Calculated properties

Crystal & Space group & Case & Theory & Result \\
\hline
Li3Ta8Ru3Ir5Sn3Ge5 & #160 & - & r2SCAN meta-GGA & bulk modulus 197 GPa \\
KTl4In5Se10 & #140 & - & HSE06 hybrid DFT & theoretical band gap with spin-orbit coupling 1.15 eV \\
CaCdIn(OH)S3 & R-3m & (0001) surface, against: water & band alignment in DD-RSH-CAM (as a correction to r2SCAN+rVV10) & margin for making hydrogen at pH 7 by DD-RSH-CAM -1.05 eV; margin for making oxygen at pH 7 by DD-RSH-CAM 2.42 eV; limiting margin for splitting neutral water by DD-RSH-CAM -1.05 eV \\
NiPd3Si4 & P21/m & (012) surface & the study of adsorption in HSE06 (starting from r2SCAN's structures) & adsorption energy of CO by HSE06 -0.69 eV \\
Sc2CuSi & #26 & - & r2SCAN meta-GGA & volume 18.2 Å³/atom \\
CrO(PO4) & #62 & - & r2SCAN meta-GGA & net magnetic moment 0.00 μB/atom \\
SrAcAlTiO6 & #131 & - & r2SCAN meta-GGA & shear modulus 123 GPa; Young's modulus 305 GPa \\
IrIn3 & #63 & - & r2SCAN meta-GGA & volume 20.9 Å³/atom \\
Y2O2(SO4) (yttrium oxysulfate) & #15 & (101) slab & r2SCAN+rVV10 & surface energy 0.99 J/m2 \\
SrCa15YCu31O64 & P1 & - & r2SCAN+U & volume 11.1 Å³/atom \\
LaZnSi & P-6m2 & - & r2SCAN meta-GGA & net magnetic moment 0.00 μB/atom \\
Na2Si2O5 (sodium disilicate) & #39 & - & r2SCAN meta-GGA & bulk modulus 59 GPa \\
LiZn2AlO4 & Pmn21 & - & HSE06 hybrid DFT & theoretical band gap 4.42 eV \\
CaZnS2 & P63mc & - & r2SCAN meta-GGA & volume 22.0 Å³/atom \\
Na2Y2BiTe2 & P-3m1 & - & r2SCAN+rVV10 & net magnetic moment 0.00 μB/atom \\
Hg5In2Te8 & #119 & - & r2SCAN+rVV10 & net magnetic moment 0.00 μB/atom \\